Simulation summary

Task: estimate the vdW-DF-cx result for CdHgS2(11-20) (P3m1, #156) (8.3 Å thick).
Answer: calculated band gap 1.35 eV

Task: estimate the PBE+D3(BJ) result for neutral interstitial lithium in Sb2Te3 (R-3m, #166) (cell size N_atoms = 35).
Answer: largest shift of a host atom 0.165 Å

Q: What does GGA-PBE give for a nanosheet of HfSn2Se6 (C2/m, #12) (1L nanosheet)?
A: The electron affinity is 5.57 eV.

Task: estimate the GGA-PBEsol result for strontium replacing calcium in infinite-layer CaCuO2 (1 of 8 replaced).
Answer: lattice constant a 3.834 Å, lattice constant c 3.189 Å, mean distance from the doped site to its 8 nearest neighbours 2.559 Å and change in volume per atom 1.632 %

Q: What does r²SCAN give for α-Li3N(10-10) (18.8 Å thick) (remark: doubtful: it includes the strain energy of another functional's geometry)?
A: The surface energy is 0.56 J/m².

Q: What does rSCAN give for In2ScGa3N6 (Cm)?
A: The calculated band gap is 1.56 eV.

Q: What does GGA-PBE give for rock-salt NiO(110) (7.4 Å thick) (remark: not the ground state; doubtful)?
A: The density of states within about 0.2 eV of the Fermi level is 0.668 states/eV per atom, the spin polarisation near the Fermi level is -24.38 % and the largest spin moment on one atom is 1.145 μB.

Q: What does r2SCAN+rVV10 give for a sheet of Janus SnSSe (P3m1) (1 layer)?
A: The calculated smallest direct gap is 1.671 eV.

Task: estimate the optB86b-vdW result for B1 PbS(110) (14.6 Å thick) (remark: doubtful: it includes the strain energy of another functional's geometry).
Answer: surface energy 0.66 J/m²

Q: What does HSE06@PBE give for Sb2OS2 (C2/m, #12)?
A: The calculated smallest direct gap is 1.919 eV.

Q: What does GGA-PBE give for TiCrSe2 (P-3m1, #164)?
A: The density of states at the Fermi level is 0.711 states/eV per atom, the mean Fermi velocity is 2.553 10⁵ m/s, the spin polarisation near the Fermi level is -22.95 % and the largest spin moment on one atom is 3.247 μB.

Q: What does MACE-MPA-0 (machine-learned potential) give for zinc-blende GaAs?
A: The bulk modulus is 65 GPa.
In experiments on it, the bulk modulus is 75 GPa (cubic).

Q: What does SevenNet-l3i5 (machine-learned potential) give for boron replacing nitrogen in Zr2CN (Pmmm, #47) (in-plane biaxial strain of +3%, (100) orientation (pseudocubic {110}), 1-in-8 substitution)?
A: The substitution energy is 2.30 eV.

Q: What does LDA give for a sheet of Tl3As5O9 (P31m) (1 layer) (remark: doubtful)?
A: The electron affinity is 5.41 eV.

Q: What does GGA-PBE give for Ta2Nb4HgSn (Pm)?
A: The density is 11.68 g/cm³, the mean distance to the nearest neighbour is 2.718 Å, the lattice constant a is 5.319 Å, the lattice constant b is 5.281 Å, the lattice constant c is 5.331 Å and the β of the conventional cell is 91.27 °.

Q: What does LDA give for a nanosheet of ZrTe2 (P-3m1, #164) (2L)?
A: The cleavage energy is 0.31 J/m².